compound	space group	case	method	remark	result
BaPt4Al4	I4/m, no. 87	-	PET-MAD-S 1.6 (machine-learned potential)	-	volume 19.9 Å³ per atom
(11-20)-oriented ordered Cd0.75Hg0.25S0.5Se0.5 surface	R3m, no. 160	film thickness 8.4 Å	HSE06	-	ionization energy 6.29 eV
Sn6B3O9Br2Cl	R3	-	HSE06	-	formation energy -1.65 eV per atom
Sc2FePt	-	(110)-cut slab, ≈11 Å thick, Fe → Ru substitution at the outermost Fe sites	HSE06	-	calculated band gap 0.00 eV
TiMo	Pmmn, no. 59	-	PET-OMAD-S (machine-learned potential)	-	formation energy -0.10 eV per atom
SrPt2B	P3212, no. 153	point defect Ga_B, site fraction 1/9	mBEEF	doubtful: it includes the strain energy of another functional's geometry	substitution energy -0.75 eV
CsKO	C2/m, no. 12	-	PBEsol	-	shortest distance between two atoms 2.604 Å
(110)-oriented BeTlCl3 surface	C2/m, no. 12	film thickness 6.8 Å	PBEsol	-	electron affinity 2.53 eV
(001)-oriented Y2GeAs surface	Cmcm, no. 63	film thickness 6.0 Å	r2SCAN	-	surface energy 1.33 J/m²
(100)-oriented Pt2CuAl surface	I4/mmm, no. 139	film thickness 8.0 Å	optB88-vdW	-	density of states within about 0.2 eV of the Fermi level 0.453 states/eV per atom
RbAgI2	I-4m2, no. 119	point defect Vac_Rb⁰, 36-atom cell, μi = μi(pure element)	PBEsol	-	formation energy 3.29 eV
IrAl2O6	P42/mnm, no. 136	-	r2SCAN	-	lattice constant a 4.399 Å; lattice constant c 8.803 Å
NaLiTe	P4/nmm	(100) surface, 9.0 Å film	r2SCAN+rVV10	-	surface energy 0.50 J/m²
TiMo5IrAg	Pmm2	Pt substituting for Ag, 1 in 4	HSE06	-	density of states within about 0.4 eV of the Fermi level 0.717 states/eV per atom
(100)-oriented Mg2LaPt2 surface	I4/mmm, no. 139	film thickness 4.1 Å	LDA	-	calculated band gap 0.00 eV
AlN	Fm-3m	Se substituting for Al, 1 in 27	r2SCAN-L	-	net spin moment of the cell 1 μB; largest spin moment on one atom 0.404 μB